Relaxed structures from a DFT study of Y on Ga's site at the threading screw (c-type) dislocation in GaN (P63mc)

They can include metastable forms and reference structures, such as a clean host or a free molecule. Learned potentials proposed many of the starting structures, and made any amorphous part.

The defect in the dipole's cell (Ga335N336Y, charge +2, net moment 2 μB), relaxed in r2SCAN:
672
Lattice="17.5781 -19.2567 2.5678 20.6375 19.2567 -2.5087 0 0 10.3674" pbc="T T T"
N 15.381 13.299 -1.382
N 16.967 10.535 -1.336
N 23.313 10.563 -1.31
N 24.896 13.328 -1.296
N 20.139 10.554 -1.245
N 18.547 13.313 -1.187
N 21.722 13.323 -1.162
N 23.294 16.091 -0.99
Ga 13.752 8.698 -0.91
Ga 26.521 8.732 -0.901
N 20.119 16.082 -0.945
Ga 15.348 11.448 -0.793
Ga 15.348 5.953 -0.656
Ga 24.919 5.995 -0.69
Ga 16.943 8.703 -0.681
Ga 23.328 8.729 -0.674
Ga 24.924 11.475 -0.739
Ga 20.134 8.72 -0.6
Ga 18.537 11.458 -0.617
Ga 21.731 11.469 -0.6
Ga 16.938 14.202 -0.566
Ga 18.541 5.965 -0.51
Ga 21.727 5.986 -0.518
Ga 20.129 14.209 -0.458
Ga 23.32 14.218 -0.511
Ga 23.309 3.262 -0.35
Ga 16.954 3.216 -0.328
Ga 20.138 3.226 -0.279
N 4.257 3.233 -0.243
Ga 18.525 16.951 -0.235
Ga 21.706 16.961 -0.222
Ga 12.211 0.476 0.002
Ga 15.384 0.47 -0.015
Ga 18.559 0.47 0.003
Ga 21.721 0.479 0.02
Ga 24.826 0.544 -0.013
N 32.83 3.215 -0.006
N 7.5 3.223 0.075
Ga 2.636 2.285 0.237
N 9.305 0.319 0.279
Ga 23.368 -2.264 0.406
Ga 5.829 2.28 0.366
Ga 34.474 2.26 0.383
N 31.259 6.001 0.45
N 28.247 -3.186 0.517
Ga 13.83 -2.285 0.468
N 9.051 5.949 0.514
Ga 31.282 2.254 0.64
N 29.672 3.315 0.585
Ga 26.544 -2.295 0.674
N 10.619 8.704 0.706
N 29.66 8.738 0.719
Ga 24.968 -5.032 0.811
N 8.956 -3.151 0.769
N 10.73 3.215 0.824
Ga 32.883 5.028 0.834
N 7.431 -5.925 0.911
Ga 12.248 -5.035 0.892
Ga 10.651 -2.272 0.902
Ga 9.047 2.397 0.884
Ga 7.393 5.034 0.884
N 28.073 5.977 0.911
N 12.22 5.946 0.98
N 13.793 8.697 1.045
Ga 10.652 -7.772 1.127
Ga 26.564 -7.79 1.095
N 26.486 8.737 1.054
Ga 28.148 -5.023 1.218
N 31.384 -3.174 1.166
Ga 8.984 7.782 1.16
N 15.388 11.446 1.16
N 24.9 11.498 1.216
N 5.815 -3.166 1.315
N 26.535 3.168 1.325
Ga 29.749 5.095 1.291
N 15.372 5.924 1.3
N 24.909 5.956 1.267
N 16.963 8.691 1.272
N 23.316 8.722 1.28
N 18.552 11.467 1.336
Ga 9.065 -4.995 1.352
N 28.669 0.618 1.431
N 13.797 3.144 1.438
Ga 10.581 5.037 1.4
N 18.549 5.937 1.444
N 21.721 5.963 1.436
N 20.135 8.713 1.353
N 21.726 11.48 1.353
N 16.974 14.227 1.387
N 23.308 14.252 1.443
Ga 7.477 -7.772 1.487
Ga 29.739 -7.798 1.458
N 34.525 -3.175 1.525
Ga 29.738 -2.245 1.536
Ga 12.164 7.791 1.544
Ga 28.116 7.816 1.528
N 20.137 14.236 1.495
N 16.966 3.169 1.629
N 23.301 3.228 1.605
Ga 31.327 -5.053 1.698
N 7.174 -0.381 1.686
Ga 28.276 2.472 1.736
N 20.142 3.185 1.676
Ga 13.757 10.535 1.655
Ga 26.522 10.569 1.706
N 18.546 16.993 1.718
N 21.713 17.001 1.732
Ga 5.874 -5.038 1.78
N 4.17 -0.395 1.811
Ga 26.535 5.066 1.801
Ga 15.349 7.786 1.843
Ga 24.933 7.815 1.837
Ga 15.368 13.258 1.848
Ga 7.398 -2.276 1.89
N 1.03 -0.412 1.855
N 32.912 -0.39 1.877
N 36.081 -0.416 1.924
N 15.397 0.401 1.942
N 24.802 0.505 1.908
Ga 13.755 5.037 1.873
Ga 16.951 10.529 1.895
Ga 23.334 10.56 1.921
Ga 24.926 13.317 1.932
N 29.601 -0.226 1.959
N 12.237 0.32 1.966
N 18.564 0.42 1.958
N 21.724 0.429 1.974
Ga 18.544 7.794 1.996
Ga 21.734 7.815 1.996
Ga 20.139 10.549 1.986
Ga 18.543 13.286 2.043
Ga 12.222 2.253 2.054
Ga 16.95 5.045 2.097
Ga 23.324 5.089 2.08
Ga 21.733 13.3 2.067
Ga 4.246 -2.286 2.192
Ga 32.92 -2.306 2.165
N 2.625 2.348 2.192
Ga 20.141 5.057 2.159
Ga 23.318 16.053 2.238
N 15.405 -16.031 2.302
N 18.617 -16.025 2.252
N 17.007 -2.335 2.273
N 20.199 -2.328 2.264
Ga 8.779 0.357 2.307
Ga 15.38 2.294 2.316
N 34.446 2.336 2.344
N 5.813 2.37 2.316
Ga 24.881 2.364 2.27
Ga 20.129 16.038 2.283
N 13.825 -2.35 2.422
N 23.407 -2.314 2.363
Ga 18.557 2.302 2.395
Ga 21.734 2.313 2.392
N 17.006 -13.29 2.498
N 20.217 -13.289 2.512
N 18.608 -5.073 2.482
N 21.808 -5.065 2.541
N 13.799 -13.289 2.642
N 18.61 -10.551 2.603
N 17.009 -7.813 2.623
N 20.212 -7.809 2.618
N 15.412 -5.076 2.574
Ga 2.603 0.459 2.594
Ga 5.707 0.468 2.6
N 31.23 2.386 2.623
N 23.429 -13.294 2.699
N 15.405 -10.55 2.675
N 21.817 -10.55 2.688
N 26.654 -2.349 2.652
Ga 13.848 -0.454 2.747
Ga 16.992 -0.453 2.697
Ga 20.152 -0.448 2.704
Ga 23.321 -0.417 2.737
Y 26.781 -0.14 2.682
Ga 34.513 0.439 2.694
Ga 31.454 0.529 2.727
Ga 37.667 0.451 2.669
Ga 17.023 -16.976 2.802
N 13.811 -7.806 2.783
N 23.412 -7.804 2.764
N 12.221 -5.074 2.846
N 25.002 -5.051 2.763
N 7.434 5.037 2.838
N 32.844 5.07 2.79
N 25.017 -10.552 2.925
N 12.21 -10.524 2.894
N 10.663 -2.362 2.871
N 8.979 2.223 2.852
Ga 18.608 -3.205 2.976
Ga 21.795 -3.192 3.021
Ga 4.204 3.209 2.984
Ga 15.424 -14.227 3.119
Ga 18.61 -14.222 3.059
N 10.609 -7.765 3.084
N 26.602 -7.796 3.051
Ga 15.438 -3.209 3.058
Ga 10.805 -0.499 3.083
N 9.032 7.762 3.118
Ga 21.795 -14.223 3.153
Ga 17.018 -11.471 3.231
Ga 20.202 -11.468 3.241
Ga 17.023 -5.962 3.197
Ga 20.203 -5.955 3.184
N 28.209 -5.06 3.175
Ga 25.003 -3.163 3.219
Ga 32.875 3.198 3.213
Ga 15.429 -8.717 3.332
Ga 18.612 -8.714 3.254
Ga 21.794 -8.711 3.327
Ga 23.383 -5.947 3.324
N 9.01 -4.978 3.314
Ga 12.293 -3.227 3.341
Ga 7.376 3.163 3.294
N 29.626 4.996 3.257
Ga 13.832 -11.466 3.375
Ga 23.384 -11.469 3.409
N 29.786 -7.8 3.414
N 7.434 -7.749 3.444
Ga 13.849 -5.966 3.371
N 10.63 4.971 3.364
Ga 24.972 -8.712 3.548
N 29.912 -2.423 3.487
N 12.205 7.755 3.502
N 28.068 7.786 3.485
Ga 12.243 -8.696 3.557
Ga 26.553 -5.95 3.624
N 31.407 -5.076 3.646
N 13.792 10.528 3.61
Ga 10.664 -11.442 3.665
Ga 10.652 -5.932 3.715
N 5.845 -4.977 3.738
Ga 28.17 -3.229 3.734
N 27.921 2.123 3.733
Ga 8.98 5.926 3.74
Ga 31.288 5.935 3.685
N 26.488 10.56 3.661
N 13.799 4.99 3.83
N 26.469 5.008 3.757
N 15.379 7.765 3.798
N 24.9 7.79 3.792
N 16.968 10.535 3.847
N 15.382 13.299 3.799
Ga 9.064 -8.689 3.888
Ga 28.148 -8.714 3.881
N 7.425 -2.16 3.85
Ga 29.606 3.161 3.868
N 18.555 7.779 3.949
N 21.727 7.793 3.949
Ga 10.572 8.698 3.933
Ga 29.701 8.716 3.947
N 20.14 10.552 3.939
N 23.315 10.558 3.874
N 24.895 13.325 3.887
Ga 9.064 -3.162 3.982
N 12.253 2.187 4.003
N 23.309 5.032 4.034
N 18.547 13.313 3.997
N 21.722 13.322 4.022
Ga 29.747 -5.976 4.052
Ga 7.476 -5.93 4.138
N 32.984 -2.265 4.114
N 4.253 -2.233 4.147
Ga 10.609 3.168 4.05
N 16.968 5.012 4.051
N 20.141 5.026 4.112
Ga 28.102 5.964 4.138
Ga 29.784 -0.679 4.212
N 24.877 2.25 4.235
Ga 12.163 5.942 4.208
N 20.116 16.082 4.239
N 23.292 16.09 4.194
N 15.385 2.247 4.27
N 18.558 2.263 4.349
N 21.727 2.271 4.347
Ga 13.754 8.699 4.274
Ga 26.521 8.724 4.284
Ga 31.385 -3.298 4.4
Ga 15.349 11.448 4.39
Ga 24.924 11.471 4.445
Ga 5.888 -3.179 4.542
N 2.644 0.5 4.546
N 5.84 0.535 4.53
Ga 26.509 3.212 4.547
Ga 15.35 5.954 4.529
Ga 24.926 5.974 4.497
Ga 16.945 8.703 4.502
Ga 23.332 8.722 4.509
N 34.499 0.48 4.648
N 37.675 0.49 4.623
Ga 20.137 8.717 4.584
Ga 18.538 11.458 4.567
Ga 21.732 11.466 4.584
Ga 16.937 14.204 4.618
N 13.758 -0.501 4.702
N 16.965 -0.491 4.651
N 20.147 -0.487 4.658
N 23.306 -0.487 4.699
N 31.326 0.411 4.672
Ga 13.76 3.209 4.667
Ga 18.544 5.964 4.674
Ga 21.733 5.976 4.668
Ga 20.129 14.209 4.725
Ga 23.32 14.217 4.673
N 17.009 -16.92 4.759
Ga 34.526 -3.235 4.753
Ga 23.324 3.232 4.838
N 18.592 -3.23 4.931
N 26.412 -0.543 4.889
Ga 7.475 -0.406 4.929
N 4.25 3.238 4.941
Ga 16.957 3.215 4.857
Ga 20.142 3.225 4.904
Ga 18.521 16.953 4.949
N 18.607 -14.178 5.013
N 15.383 -3.23 5.013
N 21.798 -3.23 4.978
Ga 4.247 -0.454 5.049
N 10.427 -0.353 5.039
Ga 21.704 16.961 4.961
N 15.405 -14.183 5.074
N 21.807 -14.173 5.106
N 20.208 -5.969 5.138
Ga 1.057 -0.465 5.086
Ga 32.919 -0.516 5.107
Ga 28.009 0.434 5.093
N 17.006 -11.445 5.185
N 20.21 -11.443 5.193
N 18.608 -8.707 5.207
N 17 -5.968 5.151
N 25.016 -3.232 5.182
Ga 36.095 -0.479 5.153
Ga 12.195 0.483 5.21
Ga 15.38 0.47 5.173
Ga 18.559 0.47 5.188
Ga 21.724 0.479 5.2
Ga 24.869 0.474 5.228
N 32.811 3.21 5.176
N 13.802 -11.447 5.33
N 15.401 -8.706 5.286
N 21.814 -8.712 5.281
N 13.79 -5.961 5.326
N 23.414 -5.972 5.28
N 12.153 -3.201 5.303
N 7.492 3.225 5.258
N 23.415 -11.459 5.363
N 9.239 0.416 5.405
Ga 2.631 2.287 5.42
Ga 15.422 -16.059 5.529
Ga 18.605 -16.051 5.48
N 12.196 -8.704 5.513
N 25.016 -8.721 5.505
Ga 17.002 -2.286 5.502
Ga 20.187 -2.284 5.491
N 10.604 -11.473 5.622
N 26.619 -5.96 5.584
Ga 23.372 -2.28 5.578
Ga 5.819 2.287 5.554
Ga 34.466 2.262 5.565
N 31.231 5.962 5.638
Ga 17.014 -13.303 5.727
Ga 20.196 -13.298 5.741
N 10.586 -5.937 5.673
Ga 18.606 -5.039 5.712
N 28.25 -3.172 5.702
Ga 13.819 -2.284 5.652
N 9.052 5.945 5.698
Ga 18.607 -10.547 5.833
N 9.018 -8.703 5.844
N 28.198 -8.73 5.838
Ga 20.202 -7.793 5.847
Ga 15.423 -5.04 5.805
Ga 21.791 -5.036 5.771
Ga 31.265 2.266 5.842
N 29.568 3.195 5.803
Ga 13.833 -13.303 5.868
Ga 23.381 -13.31 5.925
Ga 15.424 -10.549 5.904
Ga 21.794 -10.549 5.916
Ga 17.016 -7.794 5.854
Ga 26.546 -2.266 5.876
N 10.619 8.7 5.889
N 29.654 8.728 5.902
Ga 13.831 -7.794 6.013
Ga 23.386 -7.794 5.993
N 29.794 -5.958 6.007
Ga 24.97 -5.033 5.985
N 8.941 -3.148 5.956
N 10.735 3.213 6.022
Ga 32.877 5.024 6.021
Ga 12.238 -10.549 6.123
N 7.427 -5.928 6.094
Ga 12.239 -5.03 6.076
Ga 10.629 -2.268 6.115
Ga 9.041 2.394 6.076
Ga 7.391 5.035 6.068
N 28.059 5.962 6.09
Ga 24.978 -10.557 6.153
N 12.222 5.944 6.164
N 13.793 8.695 6.229
N 26.485 8.729 6.239
Ga 10.649 -7.776 6.312
Ga 26.565 -7.79 6.278
N 31.383 -3.172 6.338
Ga 8.984 7.78 6.343
N 15.393 11.436 6.342
Ga 28.149 -5.017 6.391
N 24.899 11.493 6.399
Ga 9.059 -4.996 6.537
N 5.812 -3.168 6.5
N 26.502 3.158 6.51
Ga 29.71 5.034 6.462
N 15.372 5.92 6.485
N 24.905 5.949 6.451
N 16.966 8.686 6.456
N 20.139 8.706 6.537
N 23.315 8.718 6.463
N 18.554 11.464 6.52
N 21.726 11.478 6.537
Ga 29.74 -7.798 6.642
N 13.797 3.137 6.627
Ga 10.583 5.036 6.591
N 18.552 5.932 6.628
N 21.728 5.947 6.622
N 16.976 14.224 6.571
N 23.309 14.25 6.627
Ga 7.476 -7.776 6.671
N 34.519 -3.17 6.71
Ga 12.164 7.789 6.729
Ga 28.114 7.803 6.711
N 20.139 14.236 6.678
Ga 29.735 -2.259 6.754
N 16.97 3.165 6.813
N 23.33 3.18 6.794
Ga 13.758 10.532 6.838
Ga 31.331 -5.048 6.877
N 7.163 -0.38 6.864
N 20.151 3.177 6.861
Ga 26.521 10.563 6.889
N 18.548 16.992 6.901
N 21.715 17 6.915
Ga 5.873 -5.038 6.964
N 1.026 -0.412 7.04
N 4.167 -0.394 6.999
N 28.3 0.351 6.996
Ga 28.138 2.313 7.028
Ga 26.528 5.052 6.978
Ga 15.349 7.782 7.026
Ga 24.93 7.808 7.02
Ga 15.376 13.245 7.032
Ga 7.391 -2.265 7.078
N 32.886 -0.377 7.072
N 36.073 -0.413 7.109
N 15.401 0.395 7.128
N 18.577 0.417 7.143
Ga 13.754 5.031 7.057
Ga 16.954 10.523 7.079
Ga 23.333 10.556 7.104
Ga 24.926 13.312 7.115
N 29.602 -0.302 7.232
N 12.231 0.291 7.157
N 21.759 0.422 7.156
N 24.96 0.411 7.202
Ga 12.229 2.228 7.247
Ga 18.546 7.79 7.18
Ga 21.737 7.805 7.179
Ga 20.141 10.545 7.169
Ga 18.546 13.284 7.227
Ga 16.951 5.042 7.281
Ga 20.144 5.051 7.343
Ga 23.333 5.061 7.258
Ga 21.734 13.298 7.251
N 18.612 -16.025 7.435
Ga 4.244 -2.285 7.375
N 20.202 -2.33 7.447
Ga 32.909 -2.301 7.35
N 2.622 2.348 7.376
Ga 23.32 16.051 7.421
N 15.399 -16.031 7.486
N 17.01 -2.338 7.456
N 23.407 -2.335 7.538
Ga 8.799 0.343 7.499
Ga 15.383 2.289 7.501
Ga 24.929 2.32 7.47
N 34.448 2.341 7.524
N 5.806 2.37 7.503
Ga 20.131 16.037 7.467
N 13.829 -2.363 7.603
Ga 18.561 2.299 7.579
Ga 21.744 2.306 7.579
N 17.003 -13.292 7.681
N 20.214 -13.288 7.695
N 18.609 -5.074 7.666
N 21.807 -5.069 7.725
N 13.791 -13.294 7.825
N 18.609 -10.552 7.786
N 17.009 -7.815 7.807
N 20.211 -7.811 7.801
N 15.415 -5.082 7.758
Ga 2.601 0.46 7.778
Ga 5.714 0.467 7.783
N 31.24 2.425 7.823
N 23.428 -13.294 7.881
N 15.403 -10.555 7.858
N 21.816 -10.551 7.871
N 23.412 -7.807 7.948
N 25.006 -5.061 7.943
N 26.639 -2.351 7.858
Ga 13.841 -0.465 7.927
Ga 16.998 -0.456 7.879
Ga 20.168 -0.45 7.887
Ga 23.336 -0.447 7.924
Ga 34.499 0.442 7.878
Ga 31.392 0.548 7.893
Ga 37.662 0.452 7.853
Ga 17.019 -16.975 7.985
N 13.811 -7.818 7.966
N 12.229 -5.094 8.027
Ga 26.532 -0.457 8.01
N 8.963 2.257 8.04
N 7.424 5.053 8.022
N 32.854 5.083 7.975
N 25.016 -10.556 8.109
N 12.2 -10.54 8.078
N 10.679 -2.425 8.07
Ga 18.608 -14.222 8.243
N 26.6 -7.805 8.234
Ga 15.442 -3.214 8.24
Ga 18.61 -3.206 8.16
Ga 21.792 -3.198 8.208
Ga 4.2 3.211 8.167
Ga 15.421 -14.227 8.302
Ga 21.792 -14.22 8.336
N 10.608 -7.775 8.268
N 28.196 -5.077 8.35
Ga 10.715 -0.543 8.275
N 9.031 7.765 8.301
Ga 17.017 -11.473 8.415
Ga 20.201 -11.468 8.424
Ga 18.612 -8.716 8.437
Ga 17.025 -5.965 8.381
Ga 20.203 -5.958 8.368
Ga 24.976 -3.189 8.404
Ga 32.895 3.21 8.403
N 29.645 5.065 8.415
Ga 15.43 -8.723 8.516
Ga 21.793 -8.712 8.511
Ga 23.382 -5.952 8.507
N 9.008 -4.999 8.496
Ga 12.306 -3.249 8.532
Ga 7.373 3.178 8.467
N 10.627 4.974 8.55
Ga 13.83 -11.47 8.559
Ga 23.383 -11.47 8.592
N 7.432 -7.758 8.627
N 29.785 -7.805 8.598
Ga 13.853 -5.978 8.554
Ga 12.24 -8.707 8.739
Ga 24.971 -8.717 8.732
N 29.922 -2.533 8.688
N 12.204 7.754 8.686
N 28.07 7.803 8.668
Ga 10.652 -11.463 8.845
Ga 26.55 -5.964 8.81
N 31.419 -5.101 8.827
N 13.792 10.528 8.793
N 26.488 10.567 8.844
Ga 10.656 -5.942 8.896
N 5.844 -4.986 8.921
Ga 28.173 -3.261 8.93
N 26.466 5.053 8.935
Ga 8.976 5.929 8.922
Ga 31.303 5.968 8.86
N 7.429 -2.184 9.036
N 27.986 2.312 8.976
Ga 29.679 3.26 9.025
N 13.795 4.988 9.014
N 15.377 7.764 8.981
N 24.897 7.806 8.974
Ga 9.063 -8.698 9.071
Ga 28.148 -8.718 9.065
N 18.553 7.78 9.132
N 21.724 7.799 9.131
Ga 10.572 8.698 9.117
Ga 29.705 8.725 9.129
Ga 29.748 -5.98 9.231
Ga 9.076 -3.183 9.155
N 12.239 2.18 9.192
Ga 10.566 3.149 9.193
N 16.966 5.012 9.235
N 23.303 5.049 9.21
Ga 7.475 -5.939 9.322
N 32.982 -2.272 9.298
N 4.256 -2.237 9.33
Ga 29.763 -0.75 9.276
N 20.139 5.027 9.296
Ga 28.11 5.985 9.32
N 24.872 2.307 9.417
Ga 12.158 5.938 9.391
N 15.381 2.248 9.454
N 18.555 2.264 9.533
N 21.725 2.274 9.533
Ga 31.405 -3.333 9.599
Ga 5.888 -3.19 9.723
N 2.652 0.498 9.73
N 5.869 0.521 9.72
Ga 26.496 3.281 9.737
N 16.969 -0.492 9.833
N 20.146 -0.486 9.839
N 34.498 0.48 9.83
N 37.678 0.49 9.806
Ga 13.751 3.208 9.845
N 17.009 -16.919 9.942
Ga 34.53 -3.236 9.935
N 13.773 -0.508 9.884
N 23.295 -0.493 9.862
N 31.302 0.4 9.859
Ga 28.062 0.577 9.937
N 26.433 -0.431 10.028
N 18.595 -3.229 10.114
Ga 7.509 -0.441 10.092
N 18.607 -14.177 10.197
N 15.39 -3.232 10.196
N 21.801 -3.226 10.164
Ga 4.258 -0.458 10.229
N 15.408 -14.182 10.257
N 21.804 -14.171 10.29
N 17.003 -5.969 10.335
N 20.209 -5.967 10.322
Ga 1.061 -0.465 10.268
Ga 32.907 -0.511 10.275
Ga 36.095 -0.479 10.334
N 10.497 -0.431 10.262
N 17.008 -11.444 10.368
N 20.21 -11.442 10.377
N 18.609 -8.706 10.39
N 25.006 -3.225 10.362
N 23.412 -11.454 10.547
N 13.807 -11.441 10.513
N 15.405 -8.706 10.469
N 21.814 -8.709 10.465
N 13.797 -5.965 10.51
N 23.416 -5.968 10.463
N 12.177 -3.217 10.494
Ga 15.425 -16.058 10.712
Ga 18.604 -16.05 10.664
N 12.201 -8.697 10.695
N 25.015 -8.72 10.689
Ga 17.005 -2.285 10.685
Ga 20.187 -2.282 10.676
N 10.613 -11.449 10.8
N 26.616 -5.959 10.77
Ga 17.016 -13.302 10.911
Ga 20.195 -13.297 10.925
N 10.591 -5.936 10.855
Ga 18.608 -5.038 10.896
Ga 18.608 -10.546 11.017
N 9.021 -8.696 11.027
N 28.197 -8.729 11.022
Ga 17.019 -7.793 11.038
Ga 20.202 -7.791 11.032
Ga 15.426 -5.04 10.988
Ga 21.792 -5.033 10.955
Ga 13.841 -13.296 11.053
Ga 23.376 -13.303 11.109
Ga 15.428 -10.546 11.088
Ga 21.792 -10.546 11.101
Ga 13.836 -7.792 11.197
Ga 23.386 -7.792 11.178
N 29.792 -5.959 11.189
Ga 24.976 -10.555 11.337
Ga 12.245 -10.537 11.305
